- SiO2(101) surface in the α-cristobalite phase with a silanol number of 4.9 OH/nm² (single silanols), etch step (*O)3TiF + HF(g) + H2O(g) → (*O)2TiF2···*OH + H2O(g) (HF adding across the Ti-O back bond, with H2O as the proton's relay; Ti in place of the reacting Si atom), 1.63 nm² supercell: r2SCAN+rVV10 (remark: this method missed its lab check on barriers; a better way to the gas may need less; a lower adsorbed state, with the proton already passed, may exist) overall barrier (largest rise from any state to a later one, desorption included) 0.89 eV
- Si(111) covered by 1 ML Cl (one per top Si atom), etch step (*Si)SiCl3 + *Si-Cl → *Si-*Si + SiCl4(g), where the two that stay were already bonded before the step (SiCl4 leaving, with a neighbour's Cl; once the site has reacted with 2 HCl), surface unit cell of 1.15 nm²: rev-vdW-DF2//r2SCAN+rVV10 (remark: r2SCAN+rVV10 missed its lab check on barriers; a better way to the gas may need less; includes the strain of a crowded layer) overall barrier (largest rise from any state to a later one, desorption included) 0.56 eV
- amorphous HfO2 with 6.7 F per nm², etch step *HfF4 + *O + HF(g) + HF(g) → *HfF4-F + *O-H + HF(g) (HF splitting its H-F bond over HfF4 and O, with a second HF as the proton's relay), at a site where one Hf atom starts bonded to O at 1.96, O at 2.03, O at 2.03, F at 2.16, F at 2.18, F at 2.25, F at 2.43 Å, 1.19 nm² cell: rev-vdW-DF2//r2SCAN+rVV10 (remark: not checked against measurements; a barrierless path may exist; a higher saddle may lie on the way; one patch of a glass that a learned potential made; one site of one small amorphous model; other bonds change too; the saddle covers only a later part of the step; the saddle may be that of another motion; the surface is metastable, as it has a lower form) overall barrier (largest rise from any state to a later one, desorption included) 0.89 eV
- H diffusion into the Cu(111) surface, weakest-bound of 8 H adatoms per supercell (15.8 atoms/nm²), from its preferred subsurface site in the top 2.15 Å to its preferred site 2.15 to 4.3 Å below the surface, others still adsorbed: r2SCAN+rVV10 on rescaled rev-vdW-DF2 geometries (remark: not checked against measurements; metastable, as a structure with another adatom moved lies lower; the saddle leads to a state with another adatom moved) overall barrier (without zero-point energy) 0.22 eV
- outward diffusion of H at the Ru(10-10) surface, 1.4 H atoms/nm², from its most stable site 2.15 to 4.3 Å deep to that up to 2.15 Å deep: rev-vdW-DF2 overall barrier (without zero-point energy) 0.71 eV, zero-point correction to the barrier 0.05 eV, rate prefactor (300 °C) 8.7e+12 s⁻¹
- H diffusing outward at the W(110) surface, 1.8 hydrogen atoms per square nanometer, reaching the best surface site from the best buried site no deeper than 2.15 Å: RPBE on rescaled rev-vdW-DF2 geometries overall barrier (without zero-point energy) 0.04 eV
- inward diffusion of H at the Ir(111) surface, 1.7 H atoms/nm², from its most stable site on the surface to that up to 2.15 Å deep: RPBE on rescaled rev-vdW-DF2 geometries overall barrier (without zero-point energy) 1.63 eV
- H diffusing outward at the Mo(110) surface, 1.8 hydrogen atoms per square nanometer, reaching the best surface site from the best buried site no deeper than 2.15 Å: BEEF-vdW on rescaled rev-vdW-DF2 geometries overall barrier (without zero-point energy) 0.02 eV